DFT results

Calculations on a Si atom (bonded to 5 O at 1.61 to 1.96 Å; 1.3 Å into the amorphous SiO2 from the interface) in a stack of amorphous SiO2 on rutile SnO2(101) with HSE06 (remark: one small model of the interface) yield a ground-state intrinsic atomic orbital charge q_IAO of Si of 1.74 e.

With HSE06, we obtain for a Si atom (bonded to 3 Si at 2.33 to 2.38 Å; 2.3 Å from the defect's centre; 2.6 Å into the Si from the interface) at interstitial H (charge -1; 1.0 Å into the Si from the interface) in a stack of (001)Si/Si3N4 structure (remark: one small model of the interface) a ground-state intrinsic atomic orbital charge q_IAO of Si of -0.31 e.

With HSE06, we obtain for a Si atom (bonded to 4 C at 1.86 to 1.97 Å; 3.0 Å from the defect's centre; 3.8 Å into the 4H-SiC from the interface) at a Si vacancy (charge +2; 2.2 Å into the 4H-SiC from the interface) in a stack of SiO2 on (11-20) 4H-SiC (remark: one small model of the interface; includes a wider rearrangement of the stack; atoms move off their sites) a ground-state intrinsic atomic orbital charge q_IAO of Si of 1.06 e.